Formula; Space group; Case; Functional; Result
GaAl7P2As6; Pm; +1% biaxial strain in the (100) plane; PET-MAD-S 1.6+D3(BJ) (machine-learned potential); atomic volume 22 Å^3/atom
hexagonal ordered Rb2K0.5Na0.5As; P-6m2, No. 187; -; PET-OMAD-S (machine-learned potential); "c44 7.06 GPa; Poisson's ratio from the Hill-averaged bulk and shear moduli 0.281; vL (polycrystal) 2.756 km/s; polycrystalline shear wave velocity 1.521 km/s; θD from the mean sound velocity 151.0 K"